Formula, Space group, Case, Theory, Remark, Result
(110)-oriented cubic ScCu2Al surface, Fm-3m, 6.5 Å thick, rVV10, -, mean density of states in a window of roughly ±0.2 eV centred on E_F 0.617 states/eV per atom
monoclinic Be6Nb8V, Pm, widely separated impurity pair, DFT (PBEsol), -, mean density of states in a window of roughly ±0.4 eV centred on E_F 0.930 states/eV per atom; binding energy E_b of the defect pair (negative for attraction) 0.195 eV
(001)-oriented triclinic FeCo4Ni7 surface, P-1, 6.0 Å thick, HSE06 hybrid DFT, -, calculated VBM–CBM gap 0.00 eV
MgVN2, R-3m, "(10-10) surface, 5.0 Å film", r2SCAN meta-GGA, -, mean nearest-neighbour distance 1.861 Å; z_max − z_min of the slab's atomic positions 5.679 Å; minimum atomic pair distance r_min 1.666 Å
Bi2AsSe, R-3m, "(11-20) surface, 10.2 Å film", HSE06 hybrid DFT, -, calculated VBM–CBM gap 0.00 eV
orthorhombic PtPdSi, Pnma, -, SG4, -, mean density of states in a window of roughly ±0.4 eV centred on E_F 0.188 states/eV per atom
(110)-oriented tetragonal La4AgIn surface, P4/mmm, 11.1 Å thick, HSEsol, -, calculated VBM–CBM gap 0.00 eV
orthorhombic In3AlN2P2, Amm2, "neutral V(N) center (next to 4 In), supercell size: 32 atoms", HSE06 hybrid DFT, -, calculated largest eigenvalue gap in the neighborhood of the Fermi level 0.306 eV; calculated electronic gap between occupied and empty levels 0.000 eV
rhombohedral Sr4HfO6, R-3c, "neutral H(i) center, relative to the pure elements, supercell of 44 atoms", SOGGA11, doubtful: it includes the strain energy of another functional's geometry, E_f 2.94 eV
monoclinic ZrPt2Se3Te3, Cm, -, rev-vdW-DF2, -, mean density of states in a window of roughly ±0.4 eV centred on E_F 0.321 states/eV per atom
tetragonal ZrPdIn5, P4/mmm, "Ni(Pd) center, doped with 16.7% nickel", r2SCAN+SOC, -, mean density of states in a window of roughly ±0.4 eV centred on E_F 0.451 states/eV per atom
tetragonal MgFe4Rh5, P4/mmm, -, HSE06 hybrid DFT, -, magnetic moment 1.87 μB/atom
rhombohedral NaRuBi2O6, R3, "neutral Na(i) center, supercell size: 30 atoms", HSE06 hybrid DFT, -, mean density of states in a window of roughly ±0.4 eV centred on E_F 0.335 states/eV per atom
tetragonal MgY2Sn9, P4/mmm, "neutral H(i) center, relative to the pure elements, supercell of 24 atoms", HSE06 hybrid DFT, doubtful: it includes the strain energy of another functional's geometry, E_f 0.75 eV
CoAgCu, P2/m, -, DFT (PBEsol), -, mean density of states in a window of roughly ±0.4 eV centred on E_F 0.837 states/eV per atom; spin polarisation near the Fermi level -61.22 %; largest single-site spin moment (m_max) 1.722 μ_B
orthorhombic ZrTiAs2Te2, Imm2, "neutral V(Ti) center, supercell size: 30 atoms", DFT-LDA, -, mean density of states in a window of roughly ±0.4 eV centred on E_F 0.413 states/eV per atom